monoclinic barium bismuth phosphide (Ba3Bi2P4) (space group #15) by LC-ωPBE => computed band gap 5.51 eV
trigonal Ru-Pt-Ni compound Ru3Pt2Ni (space group #156) by OFR2 => computed band gap 0.00 eV
monoclinic lanthanum nickel gallium oxide (La2NiGaO6) (space group #12), alternating spin-up and spin-down (001) planes by HSE06 hybrid DFT => computed band gap 1.87 eV
YZnAl (space group Imm2), on the lattice of YZnGa by N12 => computed band gap 0.00 eV
MnCoGe (space group I4mm) by HSE06 hybrid DFT (remark: doubtful: it relaxed to a cell whose proportions differ from the given one's by over 8%) => computed band gap 0.00 eV
monoclinic rubidium chromium sulfide (RbCr5S8) (space group #12), (001) in-plane biaxial strain of +0.5% by PBEsol+DMFT => computed band gap 0.98 eV
AgC2N3 (space group Pnma), +1.2% biaxial strain in the (100) plane by HSE06 hybrid DFT => computed band gap 4.83 eV
wurtz-stannite AgCd2GaS4, -2.4% [001] uniaxial strain by HSE06 hybrid DFT => computed band gap 2.32 eV [measured: unstrained AgCd2GaS4 (orthorhombic, Pmn21): optical gap = 2.15 eV (300 K)]
trigonal cobalt platinum nickel silicide (CoPtNiSi6) (space group #156) by vdW-DF-cx => computed band gap 0.00 eV
Ti4CN (space group Cmmm), on the lattice of Hf4CN by HSE06 hybrid DFT => computed band gap 0.00 eV
C10H10O4Te2 (space group P-1), at 1.5 GPa by DFT-LDA => computed band gap 2.12 eV
cubic lanthanum lithium antimonide (La3Li3Sb4) (space group #220) by HSE06 hybrid DFT => computed band gap 0.59 eV
monoclinic MnPtSe3S (space group #6), ↑↑↓ spin order by HSE06 hybrid DFT => computed band gap 0.00 eV
MgHf4InC2 (space group P-6m2) by v2-sregTM => computed band gap 0.00 eV
Hf2Zr2C2SeS (space group P-6m2), P-6m2 order with 37% unlike pairs by HSE06 hybrid DFT => computed band gap 0.00 eV
NiAs-type ScTe (space group P63/mmc), -0.5% biaxial strain in the (10-10) plane by r2SCAN meta-GGA => computed band gap 0.00 eV